DFT results

Within r²SCAN on r²SCAN+rVV10 geometries, an O atom (in CO; bonded to C) of reacted Co(CO)3(NO) (split into C2CoNO3 (on Ir) and CO (on Ir)) on bare Ir(111) surface (coverage 0.98 per nm²) (remark: other products may be lower) is found to have a Bader charge of O (ground state) of -1.11 e, a Bader charge of O (with the core hole, counting its charge) of -0.69 e and an adsorbate's gain of Bader electrons with the core hole (which overstates the charge transfer) of 0.96.
An O atom (bonded to 2 In and 2 Zn at 1.91 to 2.24 Å) in amorphous indium-zinc oxide (2:1 In:Zn) (defect-free, quenched sample 7) was studied in r2SCAN (remark: such values missed their lab check; a learned potential made the glass), where its quadrupole coupling C_Q of ¹⁷O equals 2.39 MHz and its field-gradient asymmetry η equals 0.53.
Within HSE06, interstitial O near the interfaces of the HfO$_2$/SiO$_2$/Si(001) structure (0.1 Å into the amorphous SiO2 from interface 2, the first interface of SiO2 with HfO2, bonded to 1 Hf + 1 O + 1 Si at charge 0, bonded to 1 Hf + 1 Si at charge -2) (remark: one site in one model; one charge is only metastable; its depth differs with its charge; this method missed its lab check) is found to have a transition level above valence band of Si (0/-1) of -0.43 eV, a transition level below conduction band of Si (0/-1) of 1.56 eV, a transition level above valence band of amorphous SiO2 (0/-1) of 3.08 eV, a transition level below conduction band of amorphous SiO2 (0/-1) of 4.39 eV, a transition level above valence band of amorphous HfO2 (0/-1) of 2.77 eV and a transition level below conduction band of amorphous HfO2 (0/-1) of 2.79 eV.
Within rev-vdW-DF2, H transfer to the surface (Si$_3$H$_8$* → SiH$_3$SiHSiH$_3$* + H*) on the Si-terminated (112) slab of tetragonal WSi$_2$ with a preadsorbed W layer of 18.5 atoms nm⁻² (1.24 nm² cell) (remark: this method missed its lab check on clean surfaces' barriers; an adsorbate has partly split; an adsorbed state may be short-lived; the layer is metastable; only an estimate, as no saddle converged; a reactant or product has no intact minimum; the top lies below the separated reactants or products) is found to have a reverse activation barrier from the separately adsorbed products of -0.22 eV.